With r2SCAN+rVV10, we obtain for a single Mo adatom on Ru(0001) with 0.25 ML Co substituted into the top layer (remark: this method missed its lab check on metal adatoms; the added element's arrangement is assumed) an adsorption energy from the free atom (negative if bound) of -5.080 eV.

Calculations on a single adsorbed molybdenum atom on (110)-oriented copper strained 3% in biaxial tension with r2SCAN+rVV10 (remark: this method missed its lab check on metal adatoms; the adatom is metastable, as it's lower once it enters or rearranges the surface) yield an adsorption energy from the free atom (negative if bound) of -3.121 eV.